Calculated properties

Crystal  System  Theory  Remark  log10(D [cm²/s]) (q = +1, T = 100 °C)  log10(D [cm²/s]) (q = +1, T = 200 °C)  log10(D [cm²/s]) (q = +1, T = 300 °C)  log10(D [cm²/s]) (q = +1, T = 400 °C)
hydrogen interstitial defect in amorphous In-Ga-Zn oxide of metal composition In:Ga:Zn = 1:3:2  168-atom supercell, sample 7  HISS + transition-state theory with r2SCAN prefactors  a learned potential made the glass; the activation energy is too high, to judge by measurements  -16.8  -13.7  -11.7  -10.3